- InGaAlN3 (P2_1), (001) surface, 14.7 Å film: PET-OMAD-S+D3(BJ) (machine-learned potential) E_surf 2.4 J m-2
- Si2CGe (R3m), (11-20) surface, 6.8 Å film: DFT-PBEsol E_surf 0.7 J m-2
- Ca3BN3 (P4/mmm), (110) surface, 5.1 Å film: PET-OMat-S (machine-learned potential) E_surf 0.6 J m-2
- SnPbGe2 (Pmn2_1), (100) surface, 8.8 Å film: rev-vdW-DF2 (remark: doubtful: it includes the strain energy of another functional's geometry) E_surf 0.7 J m-2
- CuTe2I (P2_1/c), (100) surface, 7.9 Å film: RPBE (remark: doubtful: it includes the strain energy of another functional's geometry) E_surf 0.4 J m-2
- orthorhombic MgSiN2, (010) surface, 6.5 Å film: DFT-PBE E_surf 1.9 J m-2
- YNbO4 (P2_1), (100) surface, 5.2 Å film: DFT-PBE E_surf 0.8 J m-2
- Cu, (001) surface, 10.9 Å film: EAM (force field) E_surf 1.3 J m-2 [experimental value: Cu (Fm-3m): mean surface energy 1.72 J/m² (polycrystal)]
- TiCrC2 (R-3m), (10-10) surface, 5.1 Å film: DFT-PBEsol (remark: doubtful: it includes the strain energy of another functional's geometry) E_surf 3.3 J m-2
- Rh3Si2 (P-3m1), (0001) surface, 15.1 Å film: DFT-PBEsol E_surf 1.9 J m-2
- ScTaO4 (C2/m), (001) surface, 6.5 Å film: DFT-PBEsol E_surf 0.7 J m-2
- orthorhombic NiGe (Pnma), (001) surface, 5.7 Å film: DFT (LDA) (remark: doubtful: it includes the strain energy of another functional's geometry) E_surf 1.7 J m-2
- SiO2 (Pna21), (010) surface, 7.1 Å film: DFT-r2SCAN E_surf 2.2 J m-2 [experimental value: SiO2 (phase not stated): mean surface energy 0.3 J/m²]
- SrSi2 (P4332), (001) surface, 6.5 Å film: WC E_surf 1.0 J m-2
- RhCo (R-3m), (10-10) surface, 6.1 Å film: DFT-PBEsol (remark: doubtful: it includes the strain energy of another functional's geometry) E_surf 2.6 J m-2
- TiMoN2 (P63/mmc), (11-20) surface, 5.7 Å film: DFT-r2SCAN (remark: doubtful: it includes the strain energy of another functional's geometry) E_surf 2.3 J m-2